Computed values

[r²SCAN] wolframite-type NiMoO4 (P2/c), Cr substituting for Ni, 1 in 4 (remark: not the ground state): substitutional energy = -2.18 eV
[WC] Ca2TeF2 (I4/mmm), La substituting for Ca, 1 in 10: substitutional energy = 1.17 eV
[PBEsol] ditantalum silicide (Ta2Si) (I4/mcm), Si-site vanadium, site fraction 1/8: substitutional energy = 2.28 eV
[HSE06] ordered ZnIn1.5Al0.5O4 (R-3m), In-site Sn (Sn(In)), site fraction 1/6 (remark: doubtful: it includes the strain energy of another functional's geometry): substitutional energy = 1.30 eV
[r2SCAN+SOC] TaNb (Fd-3m), Hf substituting for Nb, 1 in 16: substitutional energy = 0.30 eV
[PBEsol] GeS2 (I-42d), Na substituting for Ge, 1 in 10: substitutional energy = 1.44 eV
[PBEsol] manganese (Mn) (I-43m), Cu at a substitutional site (Cu(Mn)) (site 1 of 4), site fraction 1/29 (remark: doubtful): substitutional energy = 0.46 eV
[r²SCAN] TaB2 (P-3m1), Ga substituting for Ta, 1 in 18: substitutional energy = 4.11 eV